Calculated properties

amorphous In-Ga-O with In:Ga = 2:1, nearest metal to an H on metal at an O vacancy holding one H (charge -1; with two electrons trapped on metals) by HSE06 ΔSCF on r²SCAN geometries (remark: not checked against measurements; a learned potential made the glass; without the cell's charged background, about 0.2 eV higher per unit of positive charge; most sites may ionize in a larger cell; some sites aren't minima in HSE06; some sites include a lasting rearrangement of the glass; most sites are probably less stable than at charge +1) -> ΔE_B(Ga 2p) relative to the Ga average in the defect-free film (mean of 15 sites where the atom is Ga) -0.24 eV, lowest Ga 2p binding energy shift among 15 Ga sites with respect to the Ga average in the defect-free film -0.64 eV, Ga 2p BE shift vs. the defect-free film's Ga mean (highest of 15 sites occupied by Ga) 0.51 eV, mean core-level binding-energy shift ΔE_B of Ga 2p (5 sites bonded to 3 O and 1 H, zero at the Ga average of the defect-free film) -0.36 eV, mean core-level binding-energy shift ΔE_B of Ga 2p (8 sites bonded to 4 O and 1 H, zero at the Ga average of the defect-free film) -0.13 eV